Formula  Method  Minimum adsorbate–surface C–Mo distance [angstrom]  Length of the longest C-C bond within the adsorbed species [angstrom]  C–H bond distance in the adsorbate [angstrom]
cyclo[CCCHCHCH]* on Mo(110)  rev-vdW-DF2  2.21  1.48  1.09